Zn<sub>2</sub>CdSe<sub>2</sub>Te [Cmc2<sub>1</sub>] by DSH => calculated minimum direct band gap 2.424 eV
Cd<sub>3</sub>Sc<sub>3</sub>As<sub>3</sub>SeS<sub>2</sub> [Cm] by HSE06 => calculated minimum direct band gap 2.600 eV